With PBEsol+D3(BJ), we obtain for K5SrCaP3 (I-4m2) (remark: doubtful: it includes the strain energy of another functional's geometry) an enthalpy of mixing ΔH_mix from the I4/mmm end members K5Ca2P3 and K5Sr2P3 of 6.111 meV atom⁻¹.